A C atom (bonded to 3 H and N; one of 2 alike) of intact adsorbed HNMe2 on (2×2)-O_hcp/Ru(0001) at θ_O = 0.25 (coverage 0.99 per nm²) was studied in RPBE ΔSCF on r2SCAN+rVV10 geometries (remark: its lab check passed, but had no case like this), where its BE(C 1s) relative to the Fermi edge with single-line experimental calibration equals 285.47 eV.
Within ωB97M-V/SMD//B3LYP-D4, the aqueous-phase reaction of HF plus HCl with the low-k SiCOH model cluster Si(CH3)(OH)2–OSiH3 that breaks the Si–O bond (3 further explicit waters, etchant at 1 mol/L, its parts already together, associative path) (remark: this method missed its lab check) is found to have a Gibbs free energy of the product complex relative to the separated reactants at 25 °C of 1.7 kJ/mol.
the gas-phase DEA reaction TiFCl3 + e⁻ → TiCl3 + F⁻ was studied in PBE0-D3(BJ)//ωB97X-D3(BJ) (remark: not checked against measurements), where its thermodynamic threshold energy at 0 K equals 2.10 eV.
Within GGA-PBEsol, wurtzite ZnO containing 8.33 at.% calcium relative to total cations ((0001) film at -1% biaxial strain, one quasi-random Zn44Ca4O48 cell) (remark: not checked against measurements) is found to have a cell length a of 3.240 Å and a c-axis lattice constant of 5.289 Å.